Simulation summary

Within PET-MAD, by classical dynamics, NaYMgCl6 [R3, No. 146] (element: Na, temperature: 600, vacancies: 2) (remark: an upper limit) is found to have a log₁₀ D_tr of Na (or upper bound) at 600 K for a vacancy fraction of 2% on its sublattice (universal-potential MD) of -6.14 cm²/s and a log₁₀ σ_Na (ionic, 600 K, 2% of Na sites vacant, universal-potential MD, value or upper limit) of -2.07 S/cm.
Within PET-MAD, by classical dynamics, Na3YBr6 [P-31c, No. 163] (element: Na, temperature: 600, vacancies: 2) is found to have a log₁₀ D_tr of Na (or upper bound) at 600 K for a vacancy fraction of 2% on its sublattice (universal-potential MD) of -5.59 cm²/s, a log₁₀ σ_Na (ionic, 600 K, 2% of Na sites vacant, universal-potential MD, value or upper limit) of -0.90 S/cm and an Arrhenius activation energy of sodium diffusivity with 2% of sodium sites unoccupied from MD simulations using a foundation potential of 0.36 eV.